Simulation summary

At the ωB97M-V/SMD//B3LYP-D4 level, INT3 of H2F3⁻ attack on the Si-O bond of the Si(OH)F2-OSi(OH)3 cluster model of SiO2 in aqueous solution (3 further explicit waters, etchant at 1 mol/L, associative path; at this point: adduct) shows a bond order (Wiberg) of the Si–O linkage to the departing fragment of 0.57, an IAO net charge q(Si) of the central atom of 1.98 e and an IAO-derived partial atomic charge on the O being displaced of -1.05 e.
According to LAK on r²SCAN geometries, an O atom (bonded to 3 Ga; 3.92 Å from the defect) at interstitial H (charge +1; as a hydroxyl; nearest metals Ga at 2.4 Å, Ga at 2.4 Å, Ga at 2.8 Å, Ga at 3.0 Å and Ga at 3.1 Å) in amorphous GaZnO_x (Ga/Zn = 5/1) (remark: such values missed their lab check; a learned potential made the glass) has an electric quadrupole coupling constant C_Q of the O-17 nucleus of 5.16 MHz.
At the r²SCAN ΔSCF on r²SCAN+rVV10 geometries level, an N atom (in C8H25N4Zr; bonded to 2 C and Zr; one of 3 alike) of reacted Zr(NMe2)4 (turned into C8H25N4Zr (with H from the slab, on O)) on amorphous Al2O3 with 7.2 OH per nm² (coverage 0.45 per nm²) (remark: not checked against measurements; one small patch, and a learned potential made the glass; the surface is metastable, as it has a lower form; other products may be lower) shows a N 1s CLS (reference: N coordinated to 2 C and 1 Zr in a free Zr(NMe2)4 molecule) of -0.56 eV, an initial-state effect on the N 1s XPS shift from N bound to 2 C and Zr in the free Zr(NMe2)4 molecule of 0.05 eV and a final-state contribution to the N 1s core-level shift vs. N bonded to 2 C and Zr in gas-phase Zr(NMe2)4 of -0.61 eV.
At the PW6B95-D3(BJ)//ωB97X-D3(BJ) level, the gas-phase ligand exchange W(CH3)6 + GeH4 → WH(CH3)5 + GeH3CH3 (remark: not checked against measurements) shows an enthalpy change from reactants to products at 298 K of -29.9 kJ/mol.
According to HSE06, Rh(Si) in 3C-SiC in F-43m (3C polytype, charge -1, spin 1, about Cs symmetry, nucleus: C with 4 Si at 1.87 to 1.89 Å, 4.78 Å from the atom with the most spin, mean of 4 alike) (remark: the ground state is unsure) has an isotropic ¹³C hyperfine coupling constant of 13.1 MHz, a dipolar ¹³C hyperfine coupling constant T (A∥ = a_iso + 2T) of 0.89 MHz, a Voronoi spin population of the atom of 0.019 electrons, an integrated s spin density inside the atomic PAW sphere of 0.004 electrons and an atomic p spin population ρp (PAW sphere) of 0.009 electrons.
According to HSE06 on r²SCAN geometries, an O atom (bonded to 1 Ga and 2 Zn; 3.11 Å from the defect) at an O vacancy holding one H (charge -1; as H on metal; the missing O was bonded to 2 In, 1 Ga and 1 Zn; nearest metals In at 1.8 Å, In at 2.2 Å, Ga at 2.4 Å, Zn at 2.8 Å and Zn at 3.4 Å) in amorphous oxide with a metal composition of In:Ga:Zn = 2:1:3 (remark: such values missed their lab check; a learned potential made the glass; it may ionize in a larger cell; metals trap two of the electrons, and in HSE06 such forms are almost never as stable as charge +1; includes a lasting rearrangement of the glass) has an electric quadrupole coupling constant C_Q of the O-17 nucleus of 3.26 MHz.
According to r²SCAN, an O atom (bonded to 3 Ga; 3.26 Å from the defect) at interstitial H (charge -1; as H on metal; nearest metals Ga at 1.5 Å, In at 2.3 Å, Ga at 2.3 Å, Ga at 3.5 Å and Ga at 3.5 Å) in amorphous In-Ga oxide (In:Ga = 1:5) (remark: not checked against measurements; a learned potential made the glass; usually not the lowest form at this charge; includes a lasting rearrangement of the glass; without the cell's charged background, about 0.2 eV higher per unit of positive charge; with the core hole its sign may differ) has an initial-state O 1s binding energy relative to the average for oxygen in the defect-free film of -0.42 eV and a defect-induced initial-state shift in the O 1s binding energy of the same atom of -0.33 eV.
At the HSE06 ΔSCF level, an O atom (bonded to 1 Ga at 1.90 Å, 1 Zn at 1.99 Å and 1 Hf at 2.03 Å; 3.1 Å from the defect's centre; 0.2 Å into the amorphous InGa3Zn2O8 from the interface) at a Ga vacancy with added 3 H (charge 0; 2.5 Å into the amorphous InGa3Zn2O8 from the interface) in a stack of amorphous HfO2 on amorphous InGa3Zn2O8 (remark: atoms' shifts narrowly missed their lab check; one small model of the interface) shows an O 1s core-level shift with respect to the mean binding energy in the interior of a-InGa3Zn2O8 without the defect of -0.70 eV.
At the HSE06-D3(BJ)//r²SCAN+rVV10 level, the etch step F2(g) → F (on a further Ge and a further Si) + F (on the site's neighbour Si), with the surface's Ge-Si parted (the first reaction of F2 near the Ge-Si dimer bond of (*Ge)(*Si)(*SiF)GeF) on Si0.5Ge0.5(100)(2×1) with two F per dimer (one on each atom) (at a site with one Ge that starts bonded to F at 1.75, Si at 2.40, Si at 2.47 and Ge at 2.44 Å, 1.22 nm² cell) (remark: not checked against measurements; one random arrangement of the alloy) shows an adsorption energy E_ads before reaction (negative = exothermic) of 0.00 eV and a reaction energy ΔEr (product relative to isolated reactants) of -6.37 eV.
At the r²SCAN+rVV10 level, a supported Re_2 cluster on bare RuAl(110) (lowest-energy isomer identified, without surface reaction) (remark: this method missed its lab check; the program warned about an electronic state; the slab's magnetism may be an artefact) shows a binding energy per atom relative to isolated adatoms (positive = bound) of 0.37 eV, a ΔE for detaching one adatom to infinite separation on the surface of 0.73 eV, an energy per atom above the bulk-metal reference of 1.96 eV and an E_bind per atom, free-atom reference (positive = stable) of 6.00 eV.
According to r²SCAN+rVV10, the reaction O(surface) + 2 HF(g) → 2 F(surface) + H2O(g) on SrO-terminated tetragonal SrTiO3(001), initially bare, with 0.8 O per nm² each replaced by 2 F (1.21 nm² surface cell) (remark: not checked against measurements) has an average ΔE of reaction over the coverage range from zero to the present coverage of -2.74 eV.
According to r²SCAN, one chlorine atom introduced into the amorphous Ta50Si20N30 structure (in one cell, at the highest saddle of the easiest endless path, with nearby atoms Ta 2.24, Si 2.40, Ta 2.41, N 2.51, Ta 2.54 Å away, without zero-point energy) (remark: not checked against measurements; the glass itself settled at a site, which makes this unsure; for H in metallic glasses such barriers are mostly above the measured ones; a learned potential made the glass) has an activation energy for diffusion of 4.62 eV.